Simulation summary

La2SiO2 (I4/mmm, no. 139) was studied in HSE06, where its theoretical band gap equals 0.0 eV.

InGa2AlP4 (P-42m, no. 111) was studied in PET-MAD-S 1.6 (machine-learned potential), where its bulk modulus equals 75 GPa.